1. In6Al2As7Sb (P3m1), Ge substituting for As (site 4 of 7), 3.57% Ge: r2SCAN meta-GGA (remark: doubtful) total magnetization of the cell 0.009 μB, highest spin magnetic moment among all atomic sites 0.001 μB